Calculated properties

lanthanum scandium oxide in P-6m2, point defect V_La^{0}, supercell of 45 atoms
functional: DFT-r2SCAN
mean outward NN displacement Δr around the defect: 0.147 Å
maximum host-atom displacement Δr_max: 0.619 Å